CoI(ads) → Co(ads) + I(ads) on mixed Al/Co-terminated CoAl(110)
functional: harmonic transition-state theory on rev-vdW-DF2
remark: this method missed its lab check on barriers; the program warned about an electronic state; no saddle, as the path falls straight to the products
log10 of the forward rate coefficient in s⁻¹ at 200 °C: 10.7
log10 of the forward rate coefficient in s⁻¹ at 300 °C: 10.9
log10 of the forward rate coefficient in s⁻¹ at 400 °C: 11.1
log₁₀(k_−1/s⁻¹), reverse step, per site with θ = 1 for each reacting adsorbate, T = 300 °C: 8.8

reaction Cu(CF3C(O)CC(CF3)O)(hfac)* → Cu(hfac)* + CF3C(O)CC(CF3)O* on Cu(111), hfac: hexafluoroacetylacetonate
functional: harmonic transition-state theory on RPBE//rev-vdW-DF2
remark: the saddle has no imaginary mode on a rigid slab
log10 of the forward rate coefficient in s⁻¹ at 200 °C: 13.0
log10 of the forward rate coefficient in s⁻¹ at 300 °C: 13.1
log10 of the forward rate coefficient in s⁻¹ at 400 °C: 13.1
log₁₀(k_−1/s⁻¹), reverse step, per site with θ = 1 for each reacting adsorbate, T = 300 °C: 8.9

reaction Ru(CH2CHCHCH2)(PhEt)* + O* → Ru(CH2CHCHCH2)* + cyclo[C(CH2CH3)(O)CHCHCHCHCH]* on Ru(0001), PhEt: ethylbenzene
functional: harmonic transition-state theory on rev-vdW-DF2
remark: this method missed its lab check on barriers; the path may rise further; only an estimate, as no saddle converged
base-10 logarithm of the per-site forward rate constant in s⁻¹ at 200 °C and unit coverages: -5.7
base-10 logarithm of the per-site forward rate constant in s⁻¹ at 300 °C and unit coverages: -2.4
base-10 logarithm of the per-site forward rate constant in s⁻¹ at 400 °C and unit coverages: -0.1
log₁₀(k_−1/s⁻¹), reverse step, per site with θ = 1 for each reacting adsorbate, T = 300 °C: 1.3

the reaction CO2* → CO* + O* on Mo(110) precovered with 10.7 CO per nm², 1.12 nm² cell
functional: harmonic transition-state theory on optB88-vdW//rev-vdW-DF2
remark: the same calculation in rev-vdW-DF2 missed its lab check on clean surfaces' barriers; the saddle is mainly another motion than the bond's breaking
log10 of the forward rate coefficient in s⁻¹ at 200 °C: 4.9
log10 of the forward rate coefficient in s⁻¹ at 300 °C: 5.8
log10 of the forward rate coefficient in s⁻¹ at 400 °C: 6.5
log₁₀(k_−1/s⁻¹), reverse step, per site with θ = 1 for each reacting adsorbate, T = 300 °C: 0.3

the reaction CH2C(C)OH* → CHC(C)OH* + H* on Ir(211)
functional: harmonic transition-state theory on rev-vdW-DF2
remark: this method missed its lab check on barriers
log10 of the forward rate coefficient in s⁻¹ at 200 °C: 13.0
log10 of the forward rate coefficient in s⁻¹ at 300 °C: 13.1
log10 of the forward rate coefficient in s⁻¹ at 400 °C: 13.1
log₁₀(k_−1/s⁻¹), reverse step, per site with θ = 1 for each reacting adsorbate, T = 300 °C: 5.0

C₂H₅* dissociation to CH₃* + CH₂* on Mo₃Si(110)-Si
functional: harmonic transition-state theory on r2SCAN+rVV10//rev-vdW-DF2
remark: the same calculation in rev-vdW-DF2 missed its lab check on barriers
log10 of the forward rate coefficient in s⁻¹ at 200 °C: -8.4
log10 of the forward rate coefficient in s⁻¹ at 300 °C: -4.9
log10 of the forward rate coefficient in s⁻¹ at 400 °C: -2.3
log₁₀(k_−1/s⁻¹), reverse step, per site with θ = 1 for each reacting adsorbate, T = 300 °C: -3.3

decomposition of chemisorbed or physisorbed HCHO to surface-bound HCO and H on Hf/N-terminated HfN(100)
functional: harmonic transition-state theory on RPBE//rev-vdW-DF2
remark: the program warned about an electronic state
log10 of the forward rate coefficient in s⁻¹ at 200 °C: 2.2
log10 of the forward rate coefficient in s⁻¹ at 300 °C: 4.1
log10 of the forward rate coefficient in s⁻¹ at 400 °C: 5.5
log₁₀(k_−1/s⁻¹), reverse step, per site with θ = 1 for each reacting adsorbate, T = 300 °C: 7.7
log10 of the reactive uptake coefficient per gas-surface collision at T = 300 °C: 0.0

the reaction CNH* → CN* + H* on Si-terminated CoSi2(111)
functional: harmonic transition-state theory on RPBE//rev-vdW-DF2
log10 of the forward rate coefficient in s⁻¹ at 200 °C: -0.5
log10 of the forward rate coefficient in s⁻¹ at 300 °C: 1.6
log10 of the forward rate coefficient in s⁻¹ at 400 °C: 3.1
log₁₀(k_−1/s⁻¹), reverse step, per site with θ = 1 for each reacting adsorbate, T = 300 °C: 3.9

Al(N(CH₃)₂)3* + TiBr₄* → Al(N(CH₃)₂)3Br* + TiBr₃* on the Al-terminated Al₃Ti(110) surface
functional: harmonic transition-state theory on r2SCAN+rVV10//rev-vdW-DF2
remark: the same calculation in rev-vdW-DF2 missed its lab check on barriers; may include the slab's own magnetism; the program warned about an electronic state
base-10 logarithm of the per-site forward rate constant in s⁻¹ at 200 °C and unit coverages: 0.3
base-10 logarithm of the per-site forward rate constant in s⁻¹ at 300 °C and unit coverages: 2.5
base-10 logarithm of the per-site forward rate constant in s⁻¹ at 400 °C and unit coverages: 4.2
log₁₀(k_−1/s⁻¹), reverse step, per site with θ = 1 for each reacting adsorbate, T = 300 °C: 7.1

conversion of Al(iPr2AMD)Cl₂* to AlCl₂* and iPr2AMD* on NiAl(110) with both Al and Ni in the terminating layer, iPr-amd: N,N'-diisopropylacetamidinate
functional: harmonic transition-state theory on rev-vdW-DF2
remark: this method missed its lab check on barriers
log10 of the forward rate coefficient in s⁻¹ at 200 °C: 8.4
log10 of the forward rate coefficient in s⁻¹ at 300 °C: 9.2
log10 of the forward rate coefficient in s⁻¹ at 400 °C: 9.8
log₁₀(k_−1/s⁻¹), reverse step, per site with θ = 1 for each reacting adsorbate, T = 300 °C: 9.3
log10 of the reactive uptake coefficient per gas-surface collision at T = 300 °C: -1.1

the reaction Rh(CH2CHCH2)3* + O* → Rh(CH2CHCH2)2* + CH2CHCH2O* on Rh(111) precovered with 5.7 CO per nm², 1.57 nm² cell
functional: harmonic transition-state theory on rev-vdW-DF2
remark: this method missed its lab check on clean surfaces' barriers; the barrier may be too low, as DFT didn't follow the whole path; DFT didn't follow the whole path
base-10 logarithm of the per-site forward rate constant in s⁻¹ at 200 °C and unit coverages: -2.9
base-10 logarithm of the per-site forward rate constant in s⁻¹ at 300 °C and unit coverages: -0.1
base-10 logarithm of the per-site forward rate constant in s⁻¹ at 400 °C and unit coverages: 1.9
log₁₀(k_−1/s⁻¹), reverse step, per site with θ = 1 for each reacting adsorbate, T = 300 °C: -12.2

the reaction MoH2(Cp)* → MoH2* + (Cp)* on Mo/N-terminated β-Mo2N(001)
functional: harmonic transition-state theory on r2SCAN+rVV10//rev-vdW-DF2
remark: the same calculation in rev-vdW-DF2 missed its lab check on barriers; no saddle, and the path may rise further
log10 of the forward rate coefficient in s⁻¹ at 200 °C: -1.7
log10 of the forward rate coefficient in s⁻¹ at 300 °C: 0.8
log10 of the forward rate coefficient in s⁻¹ at 400 °C: 2.6
log₁₀(k_−1/s⁻¹), reverse step, per site with θ = 1 for each reacting adsorbate, T = 300 °C: 6.8

bond scission of adsorbed SiCl₂CH₃ that gives SiClCH₃* and Cl* on cobalt (0001)
functional: harmonic transition-state theory on optB88-vdW//rev-vdW-DF2
remark: the same calculation in rev-vdW-DF2 missed its lab check on barriers
log10 of the forward rate coefficient in s⁻¹ at 200 °C: 11.8
log10 of the forward rate coefficient in s⁻¹ at 300 °C: 11.9
log10 of the forward rate coefficient in s⁻¹ at 400 °C: 11.9
log₁₀(k_−1/s⁻¹), reverse step, per site with θ = 1 for each reacting adsorbate, T = 300 °C: 7.7

surface reaction TiCl₄_ads + H_ads → TiCl₃_ads + HCl_ads on Si-terminated C54-TiSi₂(111)
functional: harmonic transition-state theory on rev-vdW-DF2
remark: this method missed its lab check on barriers
base-10 logarithm of the per-site forward rate constant in s⁻¹ at 200 °C and unit coverages: -0.2
base-10 logarithm of the per-site forward rate constant in s⁻¹ at 300 °C and unit coverages: 2.2
base-10 logarithm of the per-site forward rate constant in s⁻¹ at 400 °C and unit coverages: 3.8
log₁₀(k_−1/s⁻¹), reverse step, per site with θ = 1 for each reacting adsorbate, T = 300 °C: 8.7

reaction Al(CH3CH(CH2)CH3)2(EtCp)* → Al(CH3CH(CH2)CH3)(EtCp)* + CH3CH(CH2)CH3* on Al-terminated RuAl(100)
functional: harmonic transition-state theory on optB88-vdW//rev-vdW-DF2
remark: the same calculation in rev-vdW-DF2 missed its lab check on barriers
log10 of the forward rate coefficient in s⁻¹ at 200 °C: 6.2
log10 of the forward rate coefficient in s⁻¹ at 300 °C: 7.1
log10 of the forward rate coefficient in s⁻¹ at 400 °C: 7.8
log₁₀(k_−1/s⁻¹), reverse step, per site with θ = 1 for each reacting adsorbate, T = 300 °C: 7.3
log10 of the reactive uptake coefficient per gas-surface collision at T = 300 °C: 0.0

elementary step AlH(CH₃)Br* → AlH(CH₃)* + Br* on the Al-terminated (110) surface of γ-TiAl
functional: harmonic transition-state theory on optB88-vdW//rev-vdW-DF2
remark: the same calculation in rev-vdW-DF2 missed its lab check on barriers
log10 of the forward rate coefficient in s⁻¹ at 200 °C: 11.1
log10 of the forward rate coefficient in s⁻¹ at 300 °C: 11.4
log10 of the forward rate coefficient in s⁻¹ at 400 °C: 11.6
log₁₀(k_−1/s⁻¹), reverse step, per site with θ = 1 for each reacting adsorbate, T = 300 °C: 12.1
log10 of the reactive uptake coefficient per gas-surface collision at T = 300 °C: 0.0